When the reaction [C2H6N]* + Ru(chd)(CO)3 → [C2H6N]Ru(chd)(CO)2* + CO (Ru(chd)(CO)3 = tricarbonyl(1,3-cyclohexadiene)ruthenium) at a full inhibitor layer of bis(dimethylamino)dimethylsilane (bound by SiMe2(NMe2)2 → SiC4H12N* + C2H6N*; 1.1 per nm²), less one molecule per cell, on clean TiN(100) (1.78 nm² of surface per supercell) is calculated with rev-vdW-DF2//r2SCAN+rVV10 (remark: not checked against measurements; from a constrained structure, not a true saddle), the TS energy relative to separated reactants is 1.28 eV and the E_TS − E_IS, with the adsorbed state as initial state (IS) is 2.14 eV.
When the reaction [C6H4N3]* + RuO4 → [C6H4N3]O2RuO2* at a full inhibitor layer of benzotriazole (bound by benzotriazole + OH* → C6H4N3* + H2O; 2.1 per nm²), less one molecule per cell, on a-SiO2 slab with 4.1 surface OH per nm² (1.45 nm² of surface per supercell) is calculated with rev-vdW-DF2//r2SCAN+rVV10 (remark: not checked against measurements; a higher saddle may lie on the way; an unconfirmed saddle; one patch of a glass that a learned potential made; the reference layer relaxed to a lower form; the slab has a lower form), the TS energy relative to separated reactants is 0.27 eV and the E_TS − E_IS, with the adsorbed state as initial state (IS) is 0.65 eV.
When the reaction O-H* + HfCp(NMe2)3 → O-Hf(C5H5)(NMe2)2* + HNMe2 (HfCp(NMe2)3 = (cyclopentadienyl)tris(dimethylamido)hafnium) at a full inhibitor layer of 3-hexyne (bound by hexyne + H* → C6H11*; 2.5 per nm²), less one molecule per cell, on a-HfO2 slab with 6.7 surface OH per nm² (1.19 nm² of surface per supercell) is calculated with HSE06-D3(BJ)//r2SCAN+rVV10 (remark: not checked against measurements; one patch of a glass that a learned potential made), the TS energy relative to separated reactants is -0.45 eV, the E_TS − E_IS, with the adsorbed state as initial state (IS) is 0.78 eV and the inhibitor-induced shift in transition-state energy (inhibited minus uninhibited surface, each at its best site) is 1.30 eV.
When the reaction Ru(chd)(CO)3 → Ru(chd)(CO)2* + CO* (Ru(chd)(CO)3 = tricarbonyl(1,3-cyclohexadiene)ruthenium) at a full inhibitor layer of trimethoxy(propyl)silane (bound by Si(nPr)(OMe)3 → SiC6H15O3* + ½ H2; 1.9 per nm²) on Ru (0001), bare (1.57 nm² of surface per supercell) is calculated with rev-vdW-DF2//r2SCAN+rVV10 (remark: not checked against measurements; the inhibitors move aside, over an unknown barrier; the top may be a constrained point on the way into the layer), the TS energy relative to separated reactants is 0.93 eV and the inhibitor-induced shift in transition-state energy (inhibited minus uninhibited surface, each at its best site) is 4.37 eV.
We ran rev-vdW-DF2 on r2SCAN+rVV10 geometries on the reaction Ta-O + H2 → Ta-H + H-O of one molecule with one Ta-O bond in amorphous Ta2O5 network (one bond selected for low TS and product energies, r = 1.98 Å, CN(attacked Ta) = 5 O, CN(leaving O) = 2 Ta, angle at the leaving atom 105°) (remark: barely checked against measurements; a learned potential made the glass; other bonds change too; probably about 0.2 eV too low, to judge by coupled cluster on molecules; the search is unsure in glasses with a metal; reducing the cations instead may be far more favourable; the attacked bond doesn't fully break) and found that its E_TS (vs. free gas + empty glass) is 0.71 eV and its activation barrier ΔE‡ referenced to the molecule's most stable precursor state at the bond is 0.70 eV.
We ran r2SCAN+rVV10 on the reaction [C5H7O2]* + Ru(dmpd)2 → dmpd* + [C5H7O2]Ru(dmpd) (Ru(dmpd)2 = bis(2,4-dimethylpentadienyl)ruthenium) at a full inhibitor layer of acetylacetone (enol) (bound by Hacac + NH2* → C5H7O2* + NH3; 3.4 per nm²), less one molecule per cell, on amorphous Si3N4, surface groups: 4.3 NH2/nm² + 4.3 NH/nm² (1.16 nm² of surface per supercell) (remark: not checked against measurements; from a constrained structure, not a true saddle; its edge-sharing tetrahedra may be unusually reactive; one patch of a glass that a learned potential made; the slab has a lower form) and found that its TS energy relative to separated reactants is 6.32 eV and its E_TS − E_IS, with the adsorbed state as initial state (IS) is 7.17 eV.
We ran rev-vdW-DF2//r2SCAN+rVV10 on the reaction Mo(CO)6 → Mo(CO)6* (between the inhibitors) at a full inhibitor layer of butylamine (bound by BuNH2 → C4H10N* + ½ H2; 5.9 per nm²), less one molecule per cell, on Mo (110), bare (1.54 nm² of surface per supercell) (remark: not checked against measurements; the top may be a constrained point on the way into the layer) and found that its TS energy relative to separated reactants is 1.46 eV.
When the reaction Ru(tmm)(CO)3 → C7H5O3Ru* + H* (by C-H scission; Ru(tmm)(CO)3 = tricarbonyl(trimethylenemethane)ruthenium) at a full inhibitor layer of butylphosphonic acid (bound by BuPO3H2 → PC4H10O3* + ½ H2; 5.4 per nm²), less one molecule per cell, on W (110), bare (1.48 nm² of surface per supercell) is calculated with r2SCAN+rVV10 (remark: not checked against measurements; an unconfirmed saddle; the reference layer relaxed to a lower form), the TS energy relative to separated reactants is 1.42 eV, the E_TS − E_IS, with the adsorbed state as initial state (IS) is 1.89 eV and the inhibitor-induced shift in transition-state energy (inhibited minus uninhibited surface, each at its best site) is 7.20 eV.
We ran r2SCAN+rVV10 on the reaction O-H* + MoOCl4 → O-MoOCl3* + HCl at a full inhibitor layer of aniline (bound by aniline + OH* → C6H6N* + H2O; 4.5 per nm²) on a-Al2O3 slab with 7.2 surface OH per nm² (1.11 nm² of surface per supercell) (remark: not checked against measurements; from a constrained structure, not a true saddle; one patch of a glass that a learned potential made; the slab has a lower form) and found that its TS energy relative to separated reactants is 2.46 eV and its inhibitor-induced shift in transition-state energy (inhibited minus uninhibited surface, each at its best site) is 3.72 eV.
We ran optB88-vdW//r2SCAN+rVV10 on the reaction Hf(NMe2)4 → C8H23HfN4* + H* (by C-H scission; Hf(NMe2)4 = tetrakis(dimethylamido)hafnium) at a full inhibitor layer of hexanethiol (bound by HexSH → C6H13S* + ½ H2; 6.1 per nm²), less one molecule per cell, on Cu (111), bare (1.48 nm² of surface per supercell) (remark: not checked against measurements; a structure isn't fully relaxed; a surface atom is drawn up, over an unknown barrier; from a constrained structure, not a true saddle; includes a rearrangement of the surface; the inhibitors move aside, over an unknown barrier) and found that its TS energy relative to separated reactants is 1.96 eV and its E_TS − E_IS, with the adsorbed state as initial state (IS) is 2.78 eV.
When the reaction Si-O + H2O → Si-OH + H-O of one molecule with one Si-O bond in amorphous Si2N2O (lowest found in a search over such bonds) is calculated with PBE0-D3(BJ) on r2SCAN+rVV10 geometries (remark: barely checked against measurements; a learned potential made the glass; probably about 0.2 eV too low, to judge by coupled cluster on molecules; the attacked bond doesn't fully break), the E_TS (vs. free gas + empty glass) is -0.04 eV.
When the reaction Si-CH3 + NH3 → Si-NH2 + CH4 of one molecule with one Si-CH3 bond in organosilicate glass (SiCOH) with CH3/Si = 1/3 (Si30C10O55H30 model) (one bond chosen for a low TS, 1.84 Å long, coordination 3 O + 1 C at the attacked Si and 3 H + 1 Si at the leaving C, angles to the bond at that C 107°, 113°, 114°) is calculated with rev-vdW-DF2 on r2SCAN+rVV10 geometries (remark: barely checked against measurements; the glass is a bond-switching model; probably about 0.2 eV too low, to judge by coupled cluster on molecules), the E_TS (vs. free gas + empty glass) is 1.88 eV and the activation barrier ΔE‡ referenced to the molecule's most stable precursor state at the bond is 1.91 eV.
We ran HSE06-D3(BJ)//r2SCAN+rVV10 with a CCSD(T) cluster correction on the etch step (*Si)SiCl3 + Cl(g) → *Si• + SiCl4(g) (Cl• breaking the last Si-Si back bond; once the site has reacted with 2 Cl2; Ge in place of one of the site's Si neighbours) on (2×1) Si(100) with Cl on every dimer atom, one each (periodic surface cell, 1.18 nm² in area) (remark: this method missed its lab check on barriers; a lower path may exist; includes the strain of a crowded layer; semilocal DFT tends to lower or remove radicals' barriers; without the halogen atom's spin-orbit coupling) and found that its TS energy relative to separated reactants is 0.51 eV.
We ran r2SCAN on r2SCAN+rVV10 geometries on the reaction Si-O + HF → Si-F + H-O of one molecule with one Si-O bond in phosphosilicate glass with one P to eight Si (modelled as Si32P4O74) (at one 1.62 Å bond picked as typical, with the attacked Si bonded to 4 O, and the leaving O to 2 Si at an angle of 148° to the bond) (remark: barely checked against measurements; the glass is a bond-switching model; probably about 0.2 eV too low, to judge by coupled cluster on molecules) and found that its E_TS (vs. free gas + empty glass) is 1.21 eV and its activation barrier ΔE‡ referenced to the molecule's most stable precursor state at the bond is 1.41 eV.
When the reaction Mo(CO)5* + H2 → Mo(CO)4(H2)* + CO on amorphous WO3 with 4.1 OH per nm² (a model of tungsten's native oxide), carrying the product of Mo(CO)6 → Mo(CO)5* + CO (1.46 nm² cell) is calculated with rev-vdW-DF2//r2SCAN+rVV10 (remark: not checked against measurements; one patch of a glass that a learned potential made; the ligand could probably leave far faster unaided; the precursor's own reaction is doubtful; the reference surface relaxed to a lower form; the saddle may be that of another motion), the TS energy relative to separated reactants is 1.22 eV.